Calculated properties

When TiRu (B2) with the Ru-richness parameter set to 1 is calculated with VASP (PBEsol), the average surface energy per unit area is 2.92 J/m², the work function spread is 393 meV and the mean surface stress is 2.63 N/m.

We ran VASP (PBEsol) on face-centered cubic aluminum and found that its average surface energy per unit area is 0.991 J/m², its {100} facet fraction is 20.1 % and its share of the leading facets is 79.9 %.

When NbMo (B2) with the Mo-richness parameter set to 0.49 is calculated with PBE, the average surface energy per unit area is 2.47 J/m², the work function spread is 366 meV and the mean surface stress is 1.75 N/m.

We ran PBE on RuAl (B2) with the Al-richness parameter set to 0.95 and found that its average surface energy per unit area is 1.36 J/m², its work function spread is 102 meV and its mean surface stress is -1.84 N/m.

We ran VASP (PBEsol) on TiOs (B2) at Os richness 0.75 and found that its average surface energy per unit area is 3.03 J/m², its work function spread is 456 meV and its mean surface stress is 2.85 N/m.

We ran VASP (PBEsol) on YMg (B2) at Mg richness 0 and found that its average surface energy per unit area is 1.01 J/m², its {100} facet fraction is 37.4 % and its share of the leading facets is 37.4 %.

We ran our DFT code (PBE, five facets) on TiN (B1) with the N-richness parameter set to 0.8 and found that its average surface energy per unit area is 1.24 J/m², its {100} facet fraction is 100 %, its work function spread is 86 meV and its mean surface stress is 4.32 N/m.

We ran PBE on L1_2 Cu3Pt at Pt richness 0.9 and found that its average surface energy per unit area is 1.48 J/m² and its mean surface stress is 1.62 N/m.